Task: estimate the hybrid DFT (HSE06) result for AsGaO4 (I-4).
Answer: theoretical band gap 5.66 eV

Task: estimate the PET-OMAD-S+D3(BJ) (machine-learned potential) result for InAl4As2Sb3 (Cm) (-2% uniaxial strain along [010]) (remark: without LO-TO splitting).
Answer: highest zone-center phonon 355 cm⁻¹

Task: estimate the HSE06+D3 result for Cl2O2S (Fdd2) (under an applied pressure of 2 GPa) (remark: doubtful: it relaxed to a cell whose proportions differ from the given one's by over 8%; without LO-TO splitting).
Answer: highest zone-center phonon 1423 cm⁻¹

Task: estimate the PBEsol0 result for ordered Sc0.4In0.4Al0.2N (R3m).
Answer: theoretical band gap 3.69 eV

Q: What does HISS give for TaW2Mo5 (I4/mmm)?
A: The lowest optical phonon at the zone centre (negative if imaginary) is 126.3 cm⁻¹.

Task: estimate the DFT (PBEsol) result for AlPSeTe3 (P1).
Answer: volume 29.7 Å³ per atom

Q: What does rev-vdW-DF2 give for NbS8SnTaTi (P-1)?
A: The density of states within about 0.4 eV of the Fermi level is 0.411 states/eV per atom.

Task: estimate the hybrid DFT (HSE06) result for PRuSr (P4/nmm) ((001) plane strained biaxially by -2.4%).
Answer: lowest optical phonon at the zone centre (negative if imaginary) 83.27 cm⁻¹

Task: estimate the PET-OMAD-S (machine-learned potential) result for TaNbSi2C4 (P3m1).
Answer: volume 12.2 Å³ per atom

Q: What does DFT (r2SCAN) give for ordered Sc0.5Ga0.5N (Cm) (-1% [010] uniaxial strain)?
A: The lowest optical phonon at the zone centre (negative if imaginary) is 134.7 cm⁻¹.

Task: estimate the hybrid DFT (HSE06) result for YHfIn2 (P4/mmm).
Answer: density of states within about 0.2 eV of the Fermi level 0.642 states/eV per atom and mean Fermi velocity 4.402 10⁵ m/s

Task: estimate the r2SCAN+rVV10 result for TaTiFe4 (F-43m) (remark: doubtful).
Answer: magnetic moment 1.18 μB per atom